O diffusion along the coincidence interface of Mo(110) with Ti-terminated TiN(111), 14:13 surface unit cells, twist angle 0.8°, in-plane strain in TiN of 0.2% and -2.7% by r²SCAN (remark: this method missed its lab check; an idealized interface; the saddle lies below the minimum in this method, so it's no true barrier) → activation energy in the easiest direction minus the bulk value 1.77 eV, difference between grain-boundary and bulk activation energies plus segregation energy (lowest-barrier direction) -1.58 eV
Si₂H₆* + F* → SiH₃SiH₂* + HF* on Mo(110) (10.7 F/nm² precoverage), A = 1.12 nm² by harmonic transition-state theory on r2SCAN+rVV10//rev-vdW-DF2 (remark: the same calculation in rev-vdW-DF2 missed its lab check on clean surfaces' barriers; an adsorbed state may be short-lived; the layer rearranges into a higher form than its reference, and a lower one may exist; the layer has a lower arrangement that the search missed) → base-10 logarithm of the per-site reverse rate constant in s⁻¹ at 300 °C and unit coverages -2.3
m-hafnium dioxide, interstitial N, charge +2, spin 1/2, about C1 symmetry, nucleus: N with 2 O at 1.35 to 1.36 Å and 4 Hf at 2.40 to 2.93 Å, part of the defect and with the most spin by HSE → ¹⁴N isotropic hyperfine coupling constant 45.1 MHz, nitrogen-14 anisotropic hyperfine parameter (A∥ − a)/2 42.8 MHz, ¹⁴N nuclear quadrupole coupling constant 5.16 MHz, asymmetry of the EFG tensor 0.39, spin density integrated over the atom's Voronoi cell 0.678 electrons, N_s↑ − N_s↓ in the atom's PAW sphere 0.024 electrons
the bcc W(110) / 3.5 Cl atoms per nm² / bcc W(110) junction, listed from the bottom up, close-packed rows parallel by GGA-PBEsol (remark: the same calculation in r2SCAN missed its lab check; an idealized interface; a lower structure may exist) → work of separation at the weakest cut 4.17 J/m²
Si₂₇C₁₈O₄₅H₅₄ model of organosilicate glass (SiCOH) with a methyl-to-silicon ratio of 2:3, reaction Si-O + H2S → Si-SH + H-O of one molecule with one Si-O bond, one representative site, d(Si–O) = 1.63 Å, ∠Si–O–Si = 148°, attacked Si bound to 3 O + 1 C, leaving O to 2 Si by PBE0-D3(BJ) on r2SCAN+rVV10 geometries (remark: the same calculation in r2SCAN+rVV10 missed its lab check on reaction energies; the glass is a bond-switching model) → energy of reaction from the separated gas molecule and glass, negative when energetically favored 0.69 eV
amorphous multicomponent oxide with In, Ga and Zn cations in a mole ratio of 10:1:1, In atom (neighbours O at 2.05, 2.15, 2.16 and 2.18 Å; H at 1.84 Å; nearest metal In at 3.21 Å; 1.84 Å from the defect) at interstitial H (charge -1; as H on metal; nearest metals In at 1.8 Å, In at 1.9 Å, Ga at 3.1 Å, Ga at 3.3 Å and In at 3.3 Å) by LAK on r2SCAN geometries (remark: such values missed their lab check, which had only other elements; a learned potential made the glass; usually not the lowest form at this charge; includes a lasting rearrangement of the glass) → indium-115 quadrupolar coupling C_Q 207 MHz, asymmetry η_Q of the quadrupole coupling tensor 0.80
Ru(0001), with a quarter layer of O in hcp hollows (2×2), O atom (bonded to H and C, and to Ru of the surface; donating an H bond to O) of intact adsorbed BuOH, coverage 0.99 per nm² by r2SCAN+rVV10 → d(O–H) 0.97 Å, d(O–C) 1.46 Å, length of the O-Ru bond to the substrate 2.24 Å, r(H···O) as hydrogen-bond donor 2.07 Å, Δz above the uppermost heavy atom of the adsorbate-free surface 1.0 Å
a-SiO₂ (4.1 Si-CH₃/nm²), aniline adsorbed, supercell area of 1.45 nm² by HSE06-D3(BJ)//r2SCAN+rVV10 (remark: not checked against measurements; one patch of a glass that a learned potential made; the slab may have a lower form) → adsorption energy for molecular (undissociated) adsorption, negative if favorable -0.93 eV